Computed values

Formula & Space group & Functional & States at the Fermi level [per eV per atom] \\
\hline
Sr-Ga-Bi compound Sr$_{4}$Ga$_{2}$Bi$_{5}$ & P2/m, No. 10 & r²SCAN+rVV10 & 0.37 \\
ScZrFe2 & Fm-3m & r2SCAN & 1.12 \\
lanthanum rhodium zinc germanide La$_{2}$Rh$_{4}$ZnGe$_{3}$ & P$\bar{4}$m2, No. 115 & r2SCAN & 0.65 \\
bismuth rhodium iridium oxide BiRhIrO$_{6}$ & P4$_{2}$nm, No. 102 & r2SCAN & 0.37 \\
tantalum carbide Ta$_{4}$C$_{3}$ & R3m, No. 160 & r2SCAN & 0.19 \\
Ta-W-Mo compound TaWMo & I4mm, No. 107 & r2SCAN & 0.36 \\
CaRuSn & P4/nmm & r2SCAN & 0.30 \\
rubidium arsenide Rb$_{3}$As$_{2}$ & C2/c, No. 15 & r²SCAN+rVV10 & 0.68 \\